We ran a collision-limit estimate on r2SCAN-D4//PBE0-D3(BJ) on the gas-phase reaction GeCl3(StBu) → GeCl3 + StBu (remark: not checked against measurements) and found that its log10 k_∞ (s⁻¹), upper bound, 200 °C is -11.6, its log10 k_∞ (s⁻¹), upper bound, 300 °C is -6.2 and its log10 k_∞ (s⁻¹), upper bound, 400 °C is -2.3.
We ran ωB97M-V//r2SCAN+rVV10 on atomic Cl adsorbed on fluorinated α-Al2O3(0001), with 5.1 terminal F and 5.1 bridging F per nm² (coverage 0.73 per nm²) (remark: not checked against measurements) and found that its adsorption energy, negative when adsorption is favourable is -0.32 eV and its adsorption energy with respect to 1/2 Cl2(g) is 0.93 eV.
We ran transition-state theory on rev-vdW-DF2//r2SCAN+rVV10 on tricarbonyl(trimethylenemethane)ruthenium adsorbed on a full inhibitor layer of 1,2,4-triazole (bound by triazole → C2H2N3* + ½ H2; 5.6 per nm²) on bare TiN(100) slab (1.78 nm² cell) (remark: not checked against measurements; with estimated vibrations) and found that its log10(k_des/s⁻¹) for molecular desorption at 150 °C is 12.4.
When a C atom (in C4H13N2Si; bonded to 3 H and N; one of 4 alike) of reacted SiH(NMe2)3 (split into C4H13N2Si (on Al and N) and C2H6N (on Al)) on clean (10-10) surface of AlN (coverage 1.08 per nm²) is calculated with r2SCAN ΔSCF on r2SCAN+rVV10 geometries (remark: its lab check passed, but had no case like this; other products may be lower), the C 1s XPS peak position on a binding-energy scale zeroed at the adsorbate-free surface's vacuum level and calibrated with one measured line is 290.90 eV.
We ran HISS on substitutional N at the O site in a-InGaZnO with In:Ga:Zn = 1:1:2 (at an O site originally bonded to Ga at 1.86 Å, Ga at 1.88 Å, Zn at 1.99 Å, Fermi level at the conduction band minimum, against ½N2 and ½O2) (remark: a learned potential made the glass; not checked against measurements, and a related check on crystals missed; a single hole may be bound too weakly; one site in one model) and found that its formation energy of the defect in the 0 charge state is 4.53 eV.
We ran ωB97M-V//ωB97X-D3(BJ) on gaseous Y(SMe)3 (name: tris(methanethiolato)yttrium) (remark: not checked against measurements) and found that its ionisation energy (vertical) is 8.87 eV, its ionization energy (adiabatic) is 8.01 eV, its vertical EA is 0.75 eV, its EA_ad is 0.90 eV and its vertical electron detachment energy of the anion is 1.06 eV.
When the reaction aniline → NHPh* + H* (by N-H scission, opening one of the surface's Si-O bonds) on α-cristobalite SiO2(101) at a coverage of 4.9 Cl nm⁻² (1.63 nm² cell, gas at 10 Pa) is calculated with transition-state theory on ωB97M-V//r2SCAN+rVV10 (remark: r2SCAN+rVV10 missed its lab check on sticking probabilities; the product can fall back, so it assumes a further step that takes 1 s; with estimated vibrations), the log10 of net reaction events per site per second at 150 °C, disregarding competing reactions is -22.7, the log10 of net reaction events per site per second at 250 °C, disregarding competing reactions is -21.1, the log10 of net reaction events per site per second at 350 °C, disregarding competing reactions is -20.0 and the log10 of net reaction events per site per second at 450 °C, disregarding competing reactions is -19.2.
When dissociative ionization of gaseous MnCl(CO)3 to MnCl(CO)2⁺ + CO + 2e⁻ by electron impact is calculated with PBE0-D3(BJ)//ωB97X-D3(BJ) (remark: not checked against measurements), the thermodynamic threshold energy at 0 K is 7.95 eV.
We ran HSE06 on Sn on In's site next to a vacancy of In in InGaZnO4 (P2/m) (Ga and Zn ordered in rows, charge -1, spin 1/2, on the In site with 6 O at a mean 2.19 Å and the In site with 6 O at a mean 2.19 Å, about C1 symmetry, nucleus: In with 6 O at 2.14 to 2.22 Å, 5.07 Å from the atom with the most spin) (remark: the sign means little, as η is near 1) and found that its indium-115 quadrupole coupling constant eQV_zz/h is 157 MHz and its EFG asymmetry (V_xx − V_yy)/V_zz is 0.93.
We ran r2SCAN + Boltzmann transport with a constant mean free path on HfP2 (Pnma) (r2SCAN structure, axes b < a < c) (remark: not checked against measurements) and found that its orbital contribution to the transverse MR ratio (3-axis avg., B·λ = 100 T·nm) is 2.9 %, its orbital contribution to the transverse MR ratio (3-axis avg., B·λ = 1000 T·nm) is 92 %, its longitudinal orbital magnetoresistance Δρ/ρ at Bℓ = 100 T nm, averaged over three axes is 1.2 % and its longitudinal orbital magnetoresistance Δρ/ρ at Bℓ = 1000 T nm, averaged over three axes is 24 %.
We ran transition-state theory on r2SCAN-D4//PBE0-D3(BJ) on the gas-phase reaction MoOF4 + H2 → Mo(O)HF3 + HF (remark: not checked against measurements) and found that its log10(k′/s⁻¹), with k′ the pseudo-first-order rate constant at 100 Pa co-reactant and 200 °C is -13.2, its log10(k′/s⁻¹), with k′ the pseudo-first-order rate constant at 100 Pa co-reactant and 300 °C is -10.2 and its log10(k′/s⁻¹), with k′ the pseudo-first-order rate constant at 100 Pa co-reactant and 400 °C is -8.0.
When H diffusion into the Al/Sc-terminated Al3Sc(111) surface (the most weakly bound atom of an adsorbed layer of 10.3 H atoms/nm² (9 per cell), with the others left on the surface, from its most stable site on the surface to that up to 2.15 Å deep) is calculated with r2SCAN+rVV10 on rescaled rev-vdW-DF2 geometries (remark: not checked against measurements; the saddle leads to a state with another adatom moved), the overall activation barrier E_a (not ZPE-corrected) is 0.73 eV.